Calculated properties

PBEsol ΔSCF on HSE06 geometries gives a C atom (bonded to 1 P at 1.92 Å and 3 Si at 1.92 to 1.95 Å; bonded to the added P; 1.2 Å into the 4H-SiC from the interface at the Si face (0001) of 4H-SiC) at a Si dangling bond (backed by three C) with P in place of the Si (charge 0; 0.5 Å into the 4H-SiC from the interface at the Si face (0001) of 4H-SiC) in a stack of SiO₂/4H-SiC (polar faces, model 3) (remark: atoms' shifts narrowly missed their lab check; one small model of the interface) a C 1s core-level shift relative to the same atom in the defect-free structure of 0.29 eV, an initial-state contribution to the C 1s core-level shift relative to the same atom without the defect of 0.42 eV and a C 1s chemical shift due to final-state effects, relative to the same atom in the defect-free system of -0.13 eV.
r2SCAN ΔSCF predicts that the Ta(Hf)-Al(Zr) complex in HfZrO₄ (HZO) [Pc, #7] (polar orthorhombic phase, Hf and Zr in alternate (001) planes, charge 0, atom: Al with 6 O at 1.90 to 2.10 Å, part of the defect) (remark: such values missed their lab check, which had only other elements) has an Al 2p core-level shift with respect to Al_Hf in the -1 charge state of 0.05 eV, an initial-state component of the Al 2p XPS chemical shift, referenced to aluminum substituting for hafnium in the -1 charge state of 0.03 eV and a core-hole screening contribution to the Al 2p binding-energy shift with respect to substitutional Al_Hf with charge -1 of 0.02 eV.
PBEsol on r2SCAN+rVV10 geometries predicts that a free-standing HfO₂ slab (parent phase: antipolar orthorhombic Pbca, orientation: (001), cation layers: 6) (indexed to 10.0 Å × 5.2 Å × 5.0 Å, uncovered surfaces, 1 Ti for Hf per 52 Å² of cell area, dopants mid-slab) (remark: not checked against measurements) has a solution energy E_sol referenced to rutile-phase TiO₂ and monoclinic HfO₂ of 0.287 eV per Ti and an unsigned change in vacuum-level step relative to the undoped film of 0.19 eV.
r2SCAN predicts that a Ga atom (with a share of the trapped electrons; neighbours O at 1.89, 1.90 and 1.99 Å; nearest metal Zn at 2.43 Å; 3.12 Å from the defect) at interstitial H (charge -1; as a hydroxyl; nearest metals Ga at 2.4 Å, Zn at 2.7 Å, Ga at 2.8 Å, Ga at 3.0 Å and Ga at 3.0 Å) in amorphous Ga-Zn oxide (Ga:Zn = 2:1) (remark: such values missed their lab check; a learned potential made the glass; metals trap two of the electrons) has a C_Q (e²qQ/h) of ⁷¹Ga of -22.3 MHz and an EFG tensor asymmetry of 0.60.
transition-state theory on r2SCAN+rVV10 gives the reaction Si-O + HBr → Si-Br + H-O of one molecule with one Si-O bond in SiO₂ glass of ordinary density modelled by the bond-switching method (attack at the Si of one SiO4 unit, 1.63 Å bond picked for low final-state energy, leaving O shared by 2 Si with a bridging angle of 133°) (remark: not checked against measurements; the glass is a bond-switching model; may be several orders of magnitude too high; rough, as the saddle's unstable mode wasn't resolved; no tunnelling or back reaction) a log10(k/s⁻¹) at 25 °C, with the molecule already next to the bond of -7.4 and a log10(r/s⁻¹) for the per-bond rate r at 25 °C and an equilibrium gas pressure of 1 bar of -7.5.
r2SCAN gives an O atom (bonded to 2 In and 2 Zn; 2.62 Å from the defect) at interstitial H (charge -1; as a hydroxyl; nearest metals Zn at 2.2 Å, In at 2.4 Å, Zn at 2.4 Å, Zn at 2.7 Å and Zn at 3.0 Å) in In-Ga-Zn oxide (amorphous, 1:1:2 metal atomic ratio) (remark: not checked against measurements; a learned potential made the glass; it may ionize in a larger cell; metals trap two of the electrons, and in HSE06 such forms are almost never as stable as charge +1; without the cell's charged background, about 0.2 eV higher per unit of positive charge; with the core hole its sign may differ) an initial-state O 1s core-level binding energy shift relative to the O average in the defect-free film of -0.83 eV and a defect-induced initial-state shift in the O 1s binding energy of the same atom of -0.18 eV.
transition-state theory with Eckart tunneling on ωB97M-V//ωB97X-D3(BJ) predicts that the gas-phase oxygen transfer Rh(MeCp) + N2O → RhO(MeCp) + N2 (remark: this method missed its lab check on rates; needs a change of spin, so may be far slower; overstated, as the saddle lies below the reactants; a far lower saddle may exist) has a triplet-channel log_10(reaction probability per collision) at 100 °C and p → ∞ of -0.1, a triplet-channel log_10(reaction probability per collision) at 200 °C and p → ∞ of -0.6, a triplet-channel log_10(reaction probability per collision) at 300 °C and p → ∞ of -1.2 and a triplet-channel log_10(reaction probability per collision) at 400 °C and p → ∞ of -1.7.
HSE06 ΔSCF on r2SCAN+rVV10 geometries gives a surface O atom (bonded to 4 La; 1.0 Å below the adsorbate-free surface's top heavy atom) beside reacted Si2H6 (split into SiH3 (on O) and SiH3 (on La)) on bare hexagonal La2O3(0001) (coverage 0.83 per nm²) (remark: its lab check passed, but had no case like this; the substrate's O line converged slowly; other products may be lower; a little less sure, as it converged slowly) a binding energy offset of the oxygen 1s photoemission peak from the substrate's own peak of -0.18 eV.
r2SCAN on HSE06 geometries predicts that the Si(Al)-Hf(Al) complex in wurtzite aluminum nitride (charge -1, spin 1/2, about Cs symmetry, nucleus: N with 3 Al at 1.86 to 1.89 Å and 1 Hf at 2.11 Å, 2.11 Å from the atom with the most spin, mean of 2 alike) has a ¹⁴N NQCC of -0.88 MHz and a Voronoi atomic spin population ρ of 0.043 electrons.
ωB97M-V//ωB97X-D3(BJ) gives the gas-phase dissociation MgPhCl⁻ → MgCl⁻ + Ph (remark: not checked against measurements) a dissociation energy at 0 K of 2.23 eV.
HSE06 (partly with r2SCAN force constants) + T-matrix and Boltzmann transport predicts that Bi on In's site in bixbyite In2O3 [Ia-3] (C2-symmetric In site, charge +2, no free-carrier scattering, 1e20 defects/cm³, 300 K, relaxation-time approximation) (remark: the same calculation in r2SCAN missed its lab check on dopants that give free carriers; the defect's scattering is probably a little low) has a frequency below which phonons contribute 50% of κL of 1.4 THz and a phonon MFP at 50% thermal conductivity accumulation of 120 nm.
rev-vdW-DF2//r2SCAN+rVV10 predicts that the reaction N(g) → N(surface) on W(110) slab, initially bare, with N surface coverage of 14.2 atoms per square nanometre (0.85 nm² supercell) (remark: r2SCAN+rVV10 missed its lab check; a rebuilt layer, which a real surface needn't reach) has a mean energy of reaction for building up this coverage from zero of -6.58 eV.
ωB97M-V//ωB97X-D3(BJ) gives the gas-phase reaction HfCpCl3 + Si(OCH3)(OSiH3)3 → Hf(CH3O)CpCl2 + SiCl(OSiH3)3 (second reactant: a molecular model of a methoxy group; surface modeled: silica) (remark: not checked against measurements) a reaction Gibbs energy ΔrG at 100 °C and 1 bar of 32.5 kJ mol⁻¹, a reaction Gibbs energy ΔrG at 200 °C and 1 bar of 33.4 kJ mol⁻¹, a reaction Gibbs energy ΔrG at 300 °C and 1 bar of 34.4 kJ mol⁻¹ and a reaction Gibbs energy ΔrG at 400 °C and 1 bar of 35.4 kJ mol⁻¹.
rev-vdW-DF2//r2SCAN+rVV10 gives the reaction SiH3* → SiH2* + H* (decomposition of an adsorbed fragment; the group's H moves to a surface Ge atom that is three or more bonds from its site, and its Si atom bonds to a surface Ge atom that is two bonds from its site) at the two atoms of one dimer (Ge-SiH3 and Sn-H) on Ge(001)-(2×1), bare except at the reaction site (2.56 nm² supercell) (remark: not checked against measurements; a bare dimer is flat rather than buckled in some state) a reaction energy ΔE of 0.59 eV and a ΔEr to the product at the lowest-energy site found of -0.02 eV.
r2SCAN gives P on Si's site next to P on Si's site in HfSiO4 [I41/amd] (charge 0) (remark: such values missed their lab check) an initial-state ΔEB(O 1s) w.r.t. perfect crystal (one atom at r = 2.7 Å from defect center, higher-valued of 2 site types at this r) of 1.03 eV, an initial-state O 1s core-level shift ΔEB with respect to the perfect crystal for the atom at 3.2 Å from the defect centre of -0.23 eV, an initial-state Si 2p core-level shift ΔEB with respect to the perfect crystal for the atom at 3.5 Å from the defect centre of -0.05 eV, an initial-state O 1s core-level shift ΔEB with respect to the perfect crystal for the atom at 3.7 Å from the defect centre of -0.19 eV, an initial-state O 1s core-level binding-energy shift relative to the perfect crystal (single atom 4.0 Å from the defect center, lower value of the 2 inequivalent sites at that distance) of -0.29 eV and an initial-state ΔEB(O 1s) w.r.t. perfect crystal (one atom at r = 4.0 Å from defect center, higher-valued of 2 site types at this r) of 0.98 eV.
HSE06-D3(BJ)//r2SCAN+rVV10 predicts that the ligand transfer F* + AlCl2(CH3) → Cl* + AlFCl(CH3), which hands Cl to a top Si atom (originally bonded to 3 N and 1 F) on β-Si₃N₄(0001) slab whose surface carries 6.0 F atoms and 6.0 NH species per nm² (1.50 nm² supercell) (remark: r2SCAN+rVV10 missed its lab check on barriers; a higher saddle may lie on the way; a lower path may exist) has an activation energy from the adsorbed state of 1.54 eV, an energy of the TS referenced to the separated reactants of 0.55 eV and a reverse barrier from the adsorbed products of 1.24 eV.